DFT results

Sr on Hf's site in monoclinic HfO2 in P21/c (net spin 0 μB at charge 0 and 1 μB at charge -1, in a metastable form at charge -1) was studied in r2SCAN (remark: one charge is never the lowest (negative U); such values missed their lab check), where its structural relaxation energy of the q = -1 state from the atomic positions of the q = 0 state equals 4.12 eV.
A Nᵢ center in alpha-quartz silicon dioxide in P3₂21 (net magnetization 0 μB (q = -1), 1 μB (q = -2), metastable geometry for q = -1) was studied in HSE06 (remark: a lower electronic state was found; one charge is never the lowest (negative U); such values missed their lab check), where its structural relaxation energy of the q = -1 state from the atomic positions of the q = -2 state equals 2.95 eV.
A Cr_Si center in β-silicon nitride (spin magnetic moments of 2 and 3 μB in charge states 0 and -1, respectively) was studied in HSE06 (remark: such values missed their lab check), where its structural relaxation energy of the q = 0 state from the atomic positions of the q = -1 state equals 0.87 eV, its Huang–Rhys factor in charge state 0, starting from the geometry of charge state -1 equals 12, its effective mode energy in charge state 0, one-dimensional 0/-1 configuration coordinate equals 63 meV, its structural relaxation energy of the q = -1 state from the atomic positions of the q = 0 state equals 0.87 eV, its Huang–Rhys factor in charge state -1, starting from the geometry of charge state 0 equals 12 and its effective mode energy in charge state -1, one-dimensional 0/-1 configuration coordinate equals 61 meV.
Within r2SCAN, a Cu_Si center in Si (silicon) (spin magnetic moments of 0 and 1 μB in charge states -1 and -2, respectively) (remark: the spin is unsure; such values missed their lab check) is found to have a structural relaxation energy of the q = -1 state from the atomic positions of the q = -2 state of 0.08 eV, a Huang–Rhys factor in charge state -1, starting from the geometry of charge state -2 of 3.6, an effective mode energy in charge state -1, one-dimensional -1/-2 configuration coordinate of 21 meV, a structural relaxation energy of the q = -2 state from the atomic positions of the q = -1 state of 0.08 eV, a Huang–Rhys factor in charge state -2, starting from the geometry of charge state -1 of 3.9 and an effective mode energy in charge state -2, one-dimensional -1/-2 configuration coordinate of 21 meV.